Within perturbation theory (r2SCAN), AuCuSiTe<sub>3</sub> in Cc (temperature: 600, bands: hse06, carriers: electrons, doping: 19) is found to have an electronic dielectric constant supplied to AMSET of 14.9.

Within perturbation theory (r2SCAN), Sn<sub>3</sub>S<sub>4</sub> in C2/m is found to have an electronic dielectric constant supplied to AMSET of 13.1.

Within perturbation theory (r2SCAN), spinel In<sub>5</sub>AgS<sub>8</sub> (temperature: 600, bands: hse06, carriers: holes, doping: 19) is found to have an electronic dielectric constant supplied to AMSET of 7.1.

Within perturbation theory (r2SCAN), Cu2AuVSe4 in P-42c is found to have an electronic dielectric constant supplied to AMSET of 8.2.